Simulation summary

crystal & system & theory & remark & separation between the Zn under attack and the departing O [Å] & Zn–N_mol distance at the attacked Zn [Å] & separation between the incoming molecule's N and the transferred H [Å] & distance d(O–H) between the leaving and transferred atoms [Å] \\
\hline
amorphous-phase ZnSnO₃ & reaction Zn-O + NH3 → Zn-NH2 + H-O of one molecule with one Zn-O bond, at one Zn–O bond, 1.92 Å long, picked to give a low transition state, the attacked Zn bound to 4 O and the leaving O bound to 2 Zn and 1 Sn at 123° and 125° to the bond, once reacted & r2SCAN+rVV10 & a learned potential made the glass; other bonds change too; the attacked bond doesn't fully break & 2.04 & 2.06 & 3.16 & 0.97 \\